According to r2SCAN-D4/SMD//B3LYP-D4, the cleavage of the Ge–Si bond by HF in water for the Ge(SiH3)2F-SiH3 cluster model of SiGe (extra explicit waters: 3, etchant: 1 M, mechanism: associative) (remark: this method missed its lab check; the change with temperature is unreliable; ωB97M-V's barriers for Ge and SiGe are far above those from measured etch rates) has a log10 of the Eyring rate per bond in s⁻¹ (80 °C, 1 mol/L of etchant) of -11.0. At the HSE06 on r2SCAN geometries level, a Zn atom (neighbours O at 1.97, 2.02, 2.03 and 2.10 Å; H at 1.67 Å; nearest metal Zn at 2.73 Å; 1.67 Å from the defect) at interstitial H (charge 0; as H on metal; nearest metals Zn at 1.7 Å, Zn at 1.7 Å, Zn at 2.5 Å, Zn at 2.9 Å and Zn at 3.0 Å) in amorphous In-Zn-O with In:Zn = 1:5 (remark: a learned potential made the glass; the structure isn't a minimum in HSE06; this form is never the stable one in HSE06) shows a net s spin on the atom (in its PAW sphere) of -0.009 electrons, a net p spin on the atom (in its PAW sphere) of 0.017 electrons and a net d spin on the atom (in its PAW sphere) of 0.068 electrons. According to PBE0-D3(BJ), the gas-phase reaction Ru(acac)3 → Ru(CH3C(O)CHCO)(acac)2 + CH3 (acac: acetylacetonate) (remark: not checked against measurements) has a reaction enthalpy at 298 K of 262.7 kJ/mol and a reaction entropy at 298 K and 1 bar of 154 J/(mol K). At the ωB97X-D3(BJ) level, gaseous InCl3(CO) (name: carbonyltrichloroindium) shows a In-Cl distance (center to ligand) of 2.299 Å, a In-C distance of 2.581 Å, a smallest C-In-Cl angle of 94 degrees, a largest C-In-Cl angle of 95 degrees and a Cl-In-Cl angle of 119 degrees. According to DFT (r2SCAN), an In atom (bonded to 5 O; 3.64 Å from the defect) at interstitial H (charge +1; as a hydroxyl; nearest metals In at 2.6 Å, In at 2.7 Å, In at 2.9 Å, In at 3.0 Å and In at 3.2 Å) in amorphous In-Zn-O with In:Zn = 5:1 (remark: not checked against measurements; a learned potential made the glass; without the cell's charged background, about 0.2 eV higher per unit of positive charge; with the core hole its sign may differ) has an initial-state In 1s binding-energy shift (relative to its element's mean in the defect-free film) of 0.57 eV and an initial-state In 1s binding-energy shift (relative to the same atom without the defect) of -0.02 eV. According to ωB97M-V/SMD//B3LYP-D4 with 12 explicit outer waters plus a DLPNO-CCSD(T) correction found without them, the aqueous equilibrium [SnCl2(H2O)4]²⁺ + Cl⁻ ⇌ [SnCl3(H2O)3]⁺ + H2O (remark: the same calculation in ωB97M-V/SMD missed its lab check; the method's mean absolute error on like measurements is 2.3 log units) has a log10 of the binding constant at 25 °C of 5.2. According to ωB97M-V without VV10//ωB97X-D3(BJ), gaseous Mo(CO)(NO) (name: carbonyl(nitrosyl)molybdenum) (remark: not checked against measurements; a ground state's spin is unsure) has a mean static electronic polarizability of 12.9 Å³. According to DFT (r2SCAN), an O atom (bonded to 4 In at 2.10 to 2.30 Å) in non-crystalline In2O3 (defect-free quenched configuration #4) (remark: such values missed their lab check; a learned potential made the glass) has a quadrupole coupling C_Q of ¹⁷O of 2.16 MHz and a field-gradient asymmetry η of 0.22. According to r2SCAN+rVV10 on rev-vdW-DF2 geometries, an ordered monolayer of the amine C12H27N (R-NH2 → RNH2*, R = dodecyl) on clean monoclinic HfO2(-111) (remark: this kind of calculation missed its lab check) has a packing density with the lowest energy per molecule (out of 2.29 and 4.58) of 2.29 molecules/nm². At the DFT (r2SCAN) level, hydrogen at an interstitial site in InGaZnO4 (P2/m) (row-ordered Ga/Zn, charge state +1) (remark: such values missed their lab check, which had only other elements) shows an initial-state Zn 2p binding-energy shift from the perfect crystal (mean over 2 atoms 2.2 Å from the defect's centre) of 0.65 eV, an initial-state Ga 2p binding-energy shift from the perfect crystal (one atom 2.3 Å from the defect's centre) of 0.60 eV, an initial-state In 3d binding-energy shift from the perfect crystal (one atom 2.3 Å from the defect's centre) of 0.47 eV and an initial-state Ga 2p binding-energy shift from the perfect crystal (one atom 3.6 Å from the defect's centre) of 0.61 eV. According to B2GP-PLYP-D3(BJ)//ωB97X-D3(BJ), the gas-phase dissociative electron attachment e⁻ + PtF2 → PtF⁻ + F (remark: not checked against measurements) has a thermochemical threshold energy at 0 K of 2.07 eV. At the ωB97M-V//r2SCAN+rVV10 level, the reaction [C4H9O3P]H* + Hf(NEtMe)4 → [C4H9O3P]Hf(NEtMe)3* + HNEtMe (Hf(NEtMe)4 = tetrakis(ethylmethylamido)hafnium) at a full inhibitor layer of butylphosphonic acid (bound by BuPO3H2 + OH* → PC4H10O3* + H2O; 3.4 per nm²) on amorphous SiO2 with 4.1 OH per nm² (1.45 nm² cell) (remark: not checked against measurements; one patch of a glass that a learned potential made; the slab has a lower form; the top may be a constrained point on the way into the layer) shows a transition-state energy (relative to the separated reactants) of -0.75 eV. According to scalar-relativistic LDA, a single gas-phase pair of neutral Br and Lu atoms (lowest unrestricted SCF solution located) (remark: unlike r2SCAN's) has a net number of unpaired spins (1 Å apart) of 2. At the RPBE//rev-vdW-DF2 level, the elementary step AlH2(N(CH3)3)* → AlH(N(CH3)3)* + H* over the Al/Sc-terminated Al3Sc(111) slab (remark: this method puts whole depositions too far uphill) shows a reaction energy (each species adsorbed separately) of 0.03 eV. At the one-shot HSE06 on r2SCAN+rVV10 orbitals and geometries level, a free-standing Hf0.5Zr0.5O2 slab (parent phase: monoclinic P21/c, orientation: (111), cation layers: 8) (Hf and Zr on alternate atomic planes, top and bottom surfaces each with 4 × (2 F in place of one O) per 49 Å² cell) (remark: this method missed its lab check; the k-mesh can miss a band edge) shows an ionisation energy (from the bulk band edge, face with the higher vacuum level) of 10.61 eV and an ionisation energy (from the bulk band edge, face with the lower vacuum level) of 10.58 eV. According to DFT (PBEsol), Fe_4/TiN(111)-Ti (clean surface, Ti-terminated) (lowest-energy 2D structure, lying flat) (remark: the slab's magnetism may be an artefact; its magnetic state differs between methods) has a shortest Fe-Fe distance within the cluster of 2.28 Å, a shortest distance to a surface Ti atom of 2.36 Å, a net Bader charge on the cluster of -2.09 e, a net Hirshfeld spin moment on the cluster of 9.6 μB and an adhesion energy against the free cluster frozen in this shape (positive if bound) of 11.01 eV. According to HSE06//r2SCAN+rVV10, hydroxylated α-Al2O3(0001) with 15.3 bridging OH/nm², after substitution of 10.2 OH/nm² by Br (1.37 nm² surface cell) (remark: a rebuilt layer, which a real surface needn't reach) has a shift of the vacuum level from the unmodified surface (against the potential deep in the slab) of 4.17 eV. According to HSE06-D3(BJ)//r2SCAN+rVV10, the reaction Si-H* + AlMe3 → Si-AlMe2* + CH4 (ligand exchange on a hydrogen-ended surface) on Si(111) with each surface Si atom capped by one hydrogen atom (1.15 nm² supercell) (remark: not checked against measurements) has an activation barrier (from the adsorbed state) of 1.03 eV, a transition-state energy (relative to the separated reactants) of 0.48 eV, a reverse barrier (from the adsorbed products) of 1.52 eV and an overall barrier (largest rise from any state to a later one, desorption included) of 1.03 eV. According to optB88-vdW//rev-vdW-DF2, C2H4* -> CH2CH* + H* on RhSi(011) with the MnP structure, Si-terminated, in the b < a < c setting (remark: the same calculation in rev-vdW-DF2 missed its lab check) has an activation barrier from the adsorbed reactant of 1.02 eV and an energy of the transition state relative to the gas-phase reactant of -0.06 eV. According to DFT (PBEsol), Y/Ta co-doped tetragonal ZrO2 (P42/nmc) with 6.25% Y and 6.25% Ta on the cation sites (zero pressure, one Zr28Y2Ta2O64 SQS) (remark: not checked against measurements) has a mean optical permittivity of 5.54. At the r2SCAN + spin-orbit coupling + Boltzmann transport with a constant mean free path level, LaIrGe3 (I4mm) (r2SCAN structure) (remark: the same calculation in r2SCAN missed its lab check) shows an ordinary weak-field Hall coefficient at 295 K (negative if electron-like) (field along a) of 1.29 ×10⁻¹⁰ m³/C, an ordinary weak-field Hall coefficient at 295 K (negative if electron-like) (field along c) of 2.50 ×10⁻¹⁰ m³/C and an ordinary weak-field Hall coefficient at 295 K (negative if electron-like) (averaged over directions) of 1.69 ×10⁻¹⁰ m³/C. According to transition-state theory with Eckart tunneling on PBE0-D3(BJ)//ωB97X-D3(BJ), the gas-phase abstraction Pt(MeCp)(CH3)3 + H → Pt(MeCp)(CH2)(CH3)2 + H2 (remark: not checked against measurements) has a log10 of the rate constant in cm³ molecule⁻¹ s⁻¹ (100 °C, high-pressure limit) of -13.3, a log10 of the rate constant in cm³ molecule⁻¹ s⁻¹ (200 °C, high-pressure limit) of -12.8, a log10 of the rate constant in cm³ molecule⁻¹ s⁻¹ (300 °C, high-pressure limit) of -12.5 and a log10 of the rate constant in cm³ molecule⁻¹ s⁻¹ (400 °C, high-pressure limit) of -12.2. According to ωB97M-V//ωB97X-D3(BJ), the gas-phase dissociative ionization e⁻ + BMe2(NEtMe) → BMe(NEtMe)⁺ + CH3 + 2 e⁻ (remark: not checked against measurements) has a thermochemical threshold energy at 0 K of 9.81 eV. At the PBE0-D3(BJ)//ωB97X-D3(BJ) level, the protonolysis channel of the gas-phase TaF5 + HN(CH3)2 reaction leading to Ta(N(CH3)2)F4 + HF (remark: the same calculation in ωB97M-V missed its lab check on transition metals' reaction enthalpies) shows a reaction enthalpy at 298 K of 45.3 kJ/mol. According to PBE0-D3(BJ)//ωB97X-D3(BJ), the gas-phase dissociation Co(EtCp)H → Co(EtCp) + H (remark: not checked against measurements) has a bond dissociation energy at 0 K of 3.00 eV. At the PBEsol on r2SCAN geometries level, Ta on Ru's site at the top of the slip by [001] on (110) in RuAl (Pm-3m) (remark: not checked against measurements; the straight path's top, though a path that relaxes sideways is lower) shows a segregation energy (on the site nearest the fault plane, negative if bound) of -0.154 eV and a segregation energy (on the lowest site near the fault, negative if bound) of -0.128 eV. At the detailed balance with unit sticking on RPBE//rev-vdW-DF2 level, Al(CH3)BrCl adsorbed on Al-terminated Al3Ta(110) (remark: the same calculation in rev-vdW-DF2 missed its lab check on binding energies) shows a log10 of the desorption rate constant in s⁻¹ (200 °C) of 5.7, a log10 of the desorption rate constant in s⁻¹ (300 °C) of 7.7 and a log10 of the desorption rate constant in s⁻¹ (400 °C) of 9.1. At the LAK on r2SCAN geometries level, an O atom (bonded to 2 Ga and 1 Zn; 2.08 Å from the defect) at interstitial H (charge +1; as a hydroxyl; nearest metals Ga at 2.5 Å, Ga at 2.5 Å, Zn at 2.6 Å, Zn at 2.9 Å and Ga at 3.1 Å) in amorphous Ga-Zn-O with Ga:Zn = 5:1 (remark: such values missed their lab check; a learned potential made the glass) shows a quadrupole coupling C_Q of ¹⁷O of 4.94 MHz. According to HSE06 on r2SCAN+rVV10 geometries, a 5-layer stack of MoS2 in AbA CaC AbA CaC AcA stacking (atomic planes listed from the bottom, A/B/C for anions and a/b/c for cations) (remark: not checked against measurements) has a theoretical band gap of 1.51 eV. At the DFT (r2SCAN) level, an O-vacancy center near the dielectric/semiconductor interface of HfO2/SiO2/s-Si0.5Ge0.5(001) (strained to Si) (0.1 Å into the amorphous SiO2 from interface 1, the upper (001) face of Si0.5Ge0.5 against SiO2, at a site bonded to 2 Si, Fermi level at the VBM of Si0.5Ge0.5, against O2 molecules) (remark: one site in one model; not converged with the cell's size; not checked against measurements) shows a formation energy (charge -2) of 7.83 eV. According to PBEsol on r2SCAN geometries, the model's 20 Hf atoms bonded to seven O in the amorphous HfO2 in a stack of amorphous HfO2 MIM capacitor with W(110) electrodes (remark: atoms' shifts narrowly missed their lab check; one small model of the interface; the stack has a lower, rebuilt form; the shift's zero is unsure by a few tenths of an eV; the frozen core made Hf's shifts 21% too large in test molecules) has a mean initial-state Hf 4f binding-energy shift (relative to the mean line 3 to 5.5 Å from the metal in the amorphous HfO2) of 0.03 eV, a lowest initial-state Hf 4f binding-energy shift (relative to the mean line 3 to 5.5 Å from the metal in the amorphous HfO2) of -0.33 eV and a highest initial-state Hf 4f binding-energy shift (relative to the mean line 3 to 5.5 Å from the metal in the amorphous HfO2) of 0.61 eV. According to optB88-vdW//rev-vdW-DF2, NH2 adsorbed on Si-terminated HfSi(210) (axes b < c < a) (remark: the same calculation in rev-vdW-DF2 missed its lab check) has a formation energy (against NH3(g) and H2(g)) of -0.89 eV.